[M06-SX] PbHg5Se6 [C2/m, No. 12]: calculated band gap = 0.00 eV
[r2SCAN-L] MgHg2Be2Te5 [R3m, No. 160], at a pressure of 2 GPa: calculated band gap = 0.95 eV